ωB97M-V/SMD//B3LYP-D4 predicts that the cleavage of the Cd–Se bond by HCl in water for the Cd(OH)(H2O)2-SeH cluster model of CdSe (3 additional explicit water molecules, 1 M preassociated etchant, incoming ligand binds to the metal first) (remark: this method missed its lab check; includes the metal's uptake of water; the metal may hold too few waters) has an electronic energy change on forming the reactant complex from the isolated reactants of -149.1 kJ mol⁻¹, a ΔE_elec(TS1), Cd–Cl forms and Cd–O breaks, referenced to separated reactants of -135.5 kJ mol⁻¹, a ΔE_elec (separated reactants → INT, bond intact, new metal-bound group other than H2O) of -166.3 kJ mol⁻¹, a TS2 electronic energy (Cd-Se bond breaks, vs. free reactants) of -110.4 kJ mol⁻¹ and an electronic energy of the exit-channel complex relative to the separated-reactant asymptote of -113.7 kJ mol⁻¹.
RPBE on r2SCAN geometries predicts that Bi diffusion via vacancies in tungsten carbide (P-6m2, No. 187) (C sublattice, paired with V_C, rich limits at the elemental references or the onset of spontaneous vacancy formation, other compounds not considered) (remark: the same calculation in r2SCAN missed its lab check; diffusion in real samples may be far faster) has a Q with thermal equilibrium vacancies (W-rich limit) of 5.67 eV and a Q with thermal equilibrium vacancies (C-rich limit) of 6.07 eV.
r²SCAN gives zinc oxide (P6_3mc, No. 186) (B4 structure, tensile axis ∥ [10-11], uniaxial stress state) (remark: not checked against measurements) an engineering strain corresponding to the ideal tensile strength of 20 %.
r2SCAN+rVV10//rev-vdW-DF2 predicts that the reaction Ni(dmap)* + H* → Ni* + Hdmap* on Al-terminated Ni2Al3(10-11) (Hdmap: 1-dimethylamino-2-propanol, dmap: 1-dimethylamino-2-propoxide) (remark: this method puts whole depositions too far uphill) has a reaction energy at infinite separation of the adsorbed species of 2.10 eV.
r2SCAN on HSE06 geometries gives Au_{Ga} in cubic gallium phosphide (charge +1, spin 3/2, about Td symmetry, nucleus: P with 4 Ga at 2.36 Å, 9.74 Å from the atom with the most spin, mean of 12 alike) (remark: the ground state is unsure; the isotropic part lacks core polarization) an A_iso(³¹P) of 4.03 MHz and an axial hyperfine parameter b of phosphorus-31 (with A∥ = a + 2b) of 1.16 MHz.
r2SCAN+rVV10//rev-vdW-DF2 gives the reaction HCHO* → CH2* + O* on Ru(0001) precovered with 3.1 Me-amd per nm² (1.59 nm² cell, Me-amd: N,N'-dimethylacetamidinate) (remark: the same calculation in rev-vdW-DF2 missed its lab check on clean surfaces' barriers) an energy barrier for the surface reaction from the adsorbed initial state of 0.93 eV and a reverse activation barrier from the separately adsorbed products of 2.10 eV.
RPBE on r2SCAN geometries predicts that Zn_{Pt} in platinum dialuminide (Fm-3m, No. 225) (remark: not checked against measurements) has a heat of solution of zinc (references: bulk Zn and bulk Pt) of 2.47 eV.
RPBE//rev-vdW-DF2 gives NH3* + F* → NH2* + HF* over Rh(111) at an F precoverage of 11.9 per nm² (in-plane cell area 1.01 nm²) (remark: the barrier may be too high, as the path starts above the reactants' lowest state; the saddle has no imaginary mode on a rigid slab) an activation energy relative to the separately adsorbed reactants of 1.37 eV.